We ran r²SCAN+rVV10 on the reaction Ru(dmpd)2 → Ru(dmpd)* + dmpd* (with further changes of bonds; Ru(dmpd)2 = bis(2,4-dimethylpentadienyl)ruthenium) on clean (001) surface of C54-TiSi2 (1.57 nm² surface unit cell) (remark: this method missed its lab check on barriers; a higher saddle may lie on the way; crowded by its periodic images; includes a rearrangement of the surface; other bonds change too; the adsorbed molecule has a nearly broken bond; the saddle may be that of another motion; the slab has a lower form) and found that its transition-state energy relative to the adsorbed state is 1.82 eV.
We ran r²SCAN+rVV10 on the etch step (*C)3Si(OH) + HF(g) + H2O(g) → (*C)2SiF(OH) + *CH + H2O(g) (HF breaking the Si-C back bond, with H2O as the proton's relay) on 4H-SiC(0001) with one OH bonded to every surface silicon atom (0.98 nm² supercell) (remark: this method missed its lab check on barriers; on the hexagonally stacked one of this polytype's two terraces) and found that its ΔE‡ relative to the adsorbed reactants is 3.75 eV, its transition state energy ETS referenced to the free reactants is 2.64 eV and its activation energy of the reverse reaction starting from the adsorbed products is 1.57 eV.
When the reaction O-H* + O-AlCl2* → (O)2AlCl* + HCl (later ligand exchange; following O-H* + AlCl3 → O-AlCl2* + HCl; the grafted Al is bonded to one O and one OH of the surface) on Si(100)-(2×1) with OH-Si-Si-H dimers, all oriented the same way along the row (surface cell area 1.18 nm²) is calculated with RPBE//r²SCAN+rVV10 (remark: r2SCAN+rVV10 missed its lab check on barriers), the E_act is 0.99 eV, the reverse reaction barrier relative to the adsorbed product state is 0.10 eV and the overall barrier height, largest energy difference between any state and a later, higher one, counting desorption is 1.07 eV.
When the etch step (*N)2(*NH)SiH + H2O(g) → (*N)2(*NH)Si(OH) + H2(g) (H2O replacing H) on (0001) face of beta-Si3N4 carrying 6.0 NH2 and 6.0 NH groups per square nanometer (1.50 nm² supercell) is calculated with RPBE//r²SCAN+rVV10 (remark: r2SCAN+rVV10 missed its lab check on barriers), the ΔE‡ relative to the adsorbed reactants is 2.15 eV, the transition state energy ETS referenced to the free reactants is 2.01 eV and the activation energy of the reverse reaction starting from the adsorbed products is 2.94 eV.
When the reaction O-H* + MoCl5 → O-MoCl4* + HCl on OH-terminated amorphous SiO2 (4.1 OH nm⁻²) (1.45 nm² surface unit cell) is calculated with rev-vdW-DF2//r²SCAN+rVV10 (remark: r2SCAN+rVV10 missed its lab check on barriers; a lower path may exist; one patch of a glass that a learned potential made; the slab has a lower form), the transition-state energy relative to the adsorbed state is 0.59 eV and the ΔETS (vs. separated reactants) is -0.31 eV.
When the ligand transfer O* + BF3 → O-BF2* + F*, which hands F to a top In atom (originally bonded to 5 O) on bare bixbyite In2O3(111) (1.78 nm² cell) is calculated with r²SCAN+rVV10 (remark: not checked against measurements; the ligand ends on another atom), the intrinsic barrier from the adsorbed state is 0.51 eV, the apparent activation barrier relative to the separated reactants is -1.48 eV and the reverse activation energy is 0.21 eV.
When the reaction Ta(NMe2)5 → Ta(NMe2)4* + NMe2* (with one of the surface's OH pulled off it and onto the Ta, so that the unit has no bond to the surface; Ta(NMe2)5 = pentakis(dimethylamido)tantalum) on OH-terminated amorphous HfO2 (6.7 OH nm⁻²) (1.19 nm² surface unit cell) is calculated with rev-vdW-DF2//r²SCAN+rVV10 (remark: r2SCAN+rVV10 missed its lab check on barriers; a lower, reacted state exists; one patch of a glass that a learned potential made), the transition-state energy relative to the adsorbed state is 1.19 eV.
When the etch step (*Ge)SiI3 + HF(g) + H2O(g) → *GeH + H2O(g) + SiI3F(g) (HF breaking the last Si-Ge back bond, with H2O as the proton's relay) on Ge(111) with a single hydrogen atom chemisorbed on each first-layer germanium atom (1.25 nm² supercell) is calculated with HSE06-D3(BJ)//r²SCAN+rVV10 with a ωB97M-V cluster correction (remark: r2SCAN+rVV10 missed its lab check on barriers; a higher saddle may lie on the way; the saddle covers only part of the step), the ΔE‡ relative to the adsorbed reactants is 2.02 eV, the transition state energy ETS referenced to the free reactants is 1.28 eV and the activation energy of the reverse reaction starting from the adsorbed products is 2.35 eV.
We ran r²SCAN+rVV10 on the reaction OH* + BuSH → SBu* + H2O (BuSH = butanethiol) on Si0.5Ge0.5(100), with OH on each dimer's Si and H on its Ge, on alternate sides of the row (1.22 nm² surface unit cell) (remark: this method missed its lab check on barriers; one random arrangement of the alloy) and found that its transition-state energy relative to the adsorbed state is 1.36 eV and its ΔETS (vs. separated reactants) is 0.67 eV.
We ran ωB97M-V//r²SCAN+rVV10 on the ligand transfer Cl* + Hacac → acac* + HCl, which hands acac to a top Cu atom (originally bonded to 3 Cl) on (110) surface of CuCl (surface unit cell of 1.60 nm²) (remark: r2SCAN+rVV10 missed its lab check on barriers; a lower path may exist; the whole slab distorted, so it may not be the real surface) and found that its intrinsic barrier from the adsorbed state is 2.04 eV, its apparent activation barrier relative to the separated reactants is 1.11 eV and its activation energy of the reverse reaction, measured from the adsorbed products is -0.07 eV.
When the reaction B-N + NH3 → B-NH2 + H-N of one molecule with one B-N bond in a-BN (sp²) (one typical bond, r = 1.46 Å, θ(B–N–B) = 106°/128° to it, nearest neighbors of attacked B: 3 N, of leaving N: 3 B) is calculated with r²SCAN on r²SCAN+rVV10 geometries (remark: barely checked against measurements; the glass is a bond-switching model; other bonds change too; probably about 0.2 eV too low, to judge by coupled cluster on molecules; the highest of 2 saddles; the molecule is no longer intact at the start), the E_act with respect to the molecule's most favorable state next to the bond is 1.81 eV.
We ran HSE06-D3(BJ)//r²SCAN+rVV10 on the ligand transfer F* + Si(CH3)4 → CH3* + SiF(CH3)3, which hands CH3 to a top Ti atom (originally bonded to 4 O and 2 F) on anatase TiO2(101) after fluorination to 10.3 F nm⁻² (surface unit cell of 1.16 nm²) (remark: r2SCAN+rVV10 missed its lab check on barriers) and found that its intrinsic barrier from the adsorbed state is 2.07 eV, its apparent activation barrier relative to the separated reactants is 1.62 eV, its activation energy of the reverse reaction, measured from the adsorbed products is 1.86 eV and its maximum energy climb along the path through desorption, from any state to a later one is 2.07 eV.
We ran rev-vdW-DF2//r²SCAN+rVV10 on the reaction N-H* + Hf(NMe2)4 → N-Hf(NMe2)3* + HNMe2 (Hf(NMe2)4 = tetrakis(dimethylamido)hafnium) on AlN(0001) with θ(NH2) = 0.75 and θ(NH3) = 0.25 per top-layer Al atom (1.00 nm² surface unit cell) (remark: r2SCAN+rVV10 missed its lab check on barriers; crowded by its periodic images; the polar slab has an unscreened field) and found that its transition-state energy relative to the adsorbed state is 0.78 eV and its ΔETS (vs. separated reactants) is 0.14 eV.
We ran r²SCAN+rVV10 on the etch step *AlCl + *OH + HCl(g) → *AlCl-Cl + H2O(g) (HCl turning OH into H2O) on chlorinated α-Al2O3(0001), with 5.1 terminal Cl and 5.1 bridging OH per nm² (1.37 nm² cell) (remark: not checked against measurements) and found that its intrinsic barrier from the adsorbed state is 1.38 eV and its apparent activation barrier relative to the separated reactants is 1.19 eV.
We ran HSE06-D3(BJ)//r²SCAN+rVV10 on the reaction O-H* + O-HfCl3* → (O)2HfCl2* + HCl (later ligand exchange; following O-H* + HfCl4 → O-HfCl3* + HCl; the grafted Hf is bonded to one O and two OH of the surface) on hydroxylated hexagonal La2O3(0001), with 10.0 OH per nm² (1.20 nm² cell) (remark: r2SCAN+rVV10 missed its lab check on barriers; a lower path may exist; the saddle may be that of another motion) and found that its E_act is 1.81 eV, its reverse reaction barrier relative to the adsorbed product state is 0.12 eV and its overall barrier height, largest energy difference between any state and a later, higher one, counting desorption is 2.15 eV.
We ran rev-vdW-DF2//r²SCAN+rVV10 on the reaction SiH3(NiPr2) → SiH3* + NiPr2* (dissociative adsorption) on clean molybdenum (110) surface (surface cell area 1.12 nm²) (remark: r2SCAN+rVV10 missed its lab check on barriers; a lower path may exist) and found that its forward reaction barrier from the adsorbed state is 0.41 eV, its relative energy of the transition state (zero = separated reactants) is -2.38 eV and its reverse activation energy is 0.52 eV.